DFT results

α-quartz SiO₂(0001) (bare, siloxane-bridged surface, no silanols), etch step (*O)2SiF2 + HF(g) → (*O)SiF3 + *OH (HF breaking the Si-O back bond; once the site has reacted with 2 HF), cell area 1.44 nm² by transition-state theory on HSE06-D3(BJ)//r2SCAN+rVV10 (remark: r2SCAN+rVV10 missed its lab check on barriers) -> log10 of the elementary-step rate per free surface site in s⁻¹ from the gas at p = 1 Torr and T = 25 °C -9.6, log10 of the elementary-step rate per free surface site in s⁻¹ from the gas at p = 1 Torr and T = 250 °C -4.8, log10 of the elementary-step rate per free surface site in s⁻¹ from the gas at p = 1 Torr and T = 600 °C -2.1, log10(k/s⁻¹) for barrier crossing from the adsorbed state at 25 °C -3.6, log10(k/s⁻¹) for barrier crossing from the adsorbed state at 250 °C 2.5
H-covered Ge(001)-2×1, reaction Si3H8(g) + H* → Si2H5* + SiH4(g) (exchange with a surface group; the molecule's Si atom gives one of its own H atoms to the leaving group, and takes the surface's) at a surface Ge atom, 2.56 nm² cell by transition-state theory on ωB97M-V//r2SCAN+rVV10 (remark: not checked against measurements) -> common logarithm of the barrier-crossing frequency per free site, in s⁻¹, from the gas at 1 Torr and 300 °C -10.5, common logarithm of the barrier-crossing frequency per free site, in s⁻¹, from the gas at 1 Torr and 400 °C -8.7, common logarithm of the barrier-crossing frequency per free site, in s⁻¹, from the gas at 1 Torr and 500 °C -7.3, log10(k/s⁻¹) from the adsorbed state at 300 °C -3.5, log10(k/s⁻¹) from the adsorbed state at 400 °C -1.0, log10(k/s⁻¹) from the adsorbed state at 500 °C 0.8
(111) surface of silicon with every outermost atom terminated by a single hydrogen atom, etch step (*Si)3Si(CH3) + H2O(g) → (*Si)2Si(CH3)(OH) + *SiH (H2O breaking the Si-Si back bond), cell area 1.15 nm² by transition-state theory on HSE06-D3(BJ)//r2SCAN+rVV10 (remark: r2SCAN+rVV10 missed its lab check on barriers) -> log10 of the elementary-step rate per free surface site in s⁻¹ from the gas at p = 1 Torr and T = 25 °C -32.1, log10 of the elementary-step rate per free surface site in s⁻¹ from the gas at p = 1 Torr and T = 250 °C -17.5, log10 of the elementary-step rate per free surface site in s⁻¹ from the gas at p = 1 Torr and T = 600 °C -9.6, log10(k/s⁻¹) for barrier crossing from the adsorbed state at 25 °C -26.3